Calculated properties

Compound	Case	Functional	Remark	Result
tetragonal copper indium telluride (110) grown on tetragonal InGaSb2(100) [zincblende (110)]	-	r2SCAN+rVV10 with dielectric-dependent hybrid r2SCAN band edges	not checked against measurements	valence band offset Ev(film) − Ev(substrate) -0.31 eV; conduction band offset Ec(film) − Ec(substrate) 0.41 eV
a-Ta0.5Y0.5O1.45N0.36 deposited on 4H-SiC	-	dielectric-dependent PBE0	a learned potential made the glass	computed forbidden gap width of the dielectric 4.650 eV
orthorhombic CaTi2O4(001)/orthorhombic gold(III) oxide (100) interface	-	r2SCAN+rVV10	this method failed a lab check: work of separation	W_sep 4.31 J/m^2
GaAs0.6875Sb0.3125/AlAs0.6875Sb0.3125 on a (001) AlAs0.6875Sb0.3125 substrate	-	HSE06+SOC	-	conduction band offset Ec(second layer) − Ec(first layer) 0.364 eV; valence band offset Ev(first layer) − Ev(second layer) 0.473 eV; computed band gap of the first layer 0.762 eV; computed band gap of the second layer 1.599 eV
substitutional Sc on the Ni site at the NiSi2(110)/Si(110) interface	2D concentration of 0.8×10¹⁴ atoms per cm²	r²SCAN	another sort of site lies lower; an idealized interface; this method failed its lab check	segregation energy from bulk NiSi2 -1.29 eV; electron barrier change due to interface doping, ΦBn(doped) − ΦBn(clean) -0.05 eV
crystalline Nb3Zr/a-HfSiO4 interface, interfacial oxygen 4.5 nm⁻²	-	r²SCAN	a learned potential made the glass	work function Φ of the detached electrode 4.151 eV; W_sep (unrelaxed) 1.744 J/m^2
silica(110) (I-42d)/cubic lanthanum aluminate (110) interface	-	r2SCAN+rVV10	-	W_sep 1.93 J/m^2; d_min (film–substrate) 1.63 angstrom; interface dipole (ID) 0.36 eV
niobium disulfide–1L-InSe interface	-	r2SCAN+rVV10	-	Wad (unrelaxed) 0.259 J/m^2; interlayer spacing at the contact 3.267 angstrom; work function Φ of the contact 6.295 eV; vacuum-level shift ΔE_vac upon sheet adsorption -0.422 eV
cubic platinum(100)/tetragonal Cu2ZnGeTe4(001) interface	-	r2SCAN+rVV10	-	d_min (film–substrate) 2.48 angstrom; interface dipole (ID) 0.61 eV
Co3Ga/a-HfO2 interface	-	r²SCAN	a learned potential made the glass; this method failed a lab check: effective work function on HfO₂	effective work function 4.067 eV
W(110) on Ti-ended Ti2AlC(0001) (211 MAX structure)	-	r2SCAN+rVV10	-	W_sep 5.85 J/m^2; interfacial work of adhesion (bounded above by 2γ of the metal) 5.85 J/m^2; wetting angle 60 deg; metal–substrate distance 2.34 angstrom
K0.5Ag0.5NbO3/silver niobate on a (001) SrTiO3 substrate	-	a dielectric-dependent hybrid+SOC	-	valence band offset Ev(first layer) − Ev(second layer) -0.394 eV; computed band gap of the first layer 2.588 eV; computed band gap of the second layer 2.178 eV
hexagonal Ba4Ta2O9(10-10) grown on cubic cadmium sulfide (110)	-	r2SCAN+rVV10 with HSE06 band edges	-	valence band offset Ev(film) − Ev(substrate) 0.20 eV; conduction band offset Ec(film) − Ec(substrate) 3.69 eV
orthorhombic RuGa2(001) contacted by cubic calcium(111)	-	r2SCAN+rVV10 with HSE06 band edges	this method failed a lab check: a barrier's change between two metals on one substrate	n-type barrier height 0.94 eV; p-type barrier height -0.35 eV
cubic strontium fluoride (110) contacted by cubic ScPd3(110)	-	r2SCAN+rVV10 with HSE06 band edges	this method failed a lab check: a barrier's change between two metals on one substrate	n-type barrier height 1.95 eV; p-type barrier height 7.13 eV
orthorhombic Te2SO7(110) grown on orthorhombic lead(II) oxide (100)	-	r2SCAN+rVV10 with HSE06 band edges	-	valence band offset Ev(film) − Ev(substrate) -2.15 eV; conduction band offset Ec(film) − Ec(substrate) -0.22 eV